Al$_4$Si$_2$SeS in P1 was studied in DFT-r2SCAN, where its formation energy equals -0.36 eV per atom.